{"compound": "bare TiN(100)", "system": "surface Ti atom (bonded to 5 N, and to O and Al of the adsorbate; 0.1 Å below the adsorbate-free surface's top heavy atom) beside the adsorbed product of the step AlMe2(OiPr) → AlMe(OiPr)* + Me*, coverage 0.86 per nm²", "method": "r2SCAN ΔSCF on r2SCAN+rVV10 geometries", "remark": "its lab check passed, but had no case like this; the program warned about the relaxation's electronic state; its calibration, in a metal, may not carry over; the product may have lower forms", "Ti 2p3/2 core-level binding energy relative to E_F (calibrated against one experimental peak) [eV]": 454.50}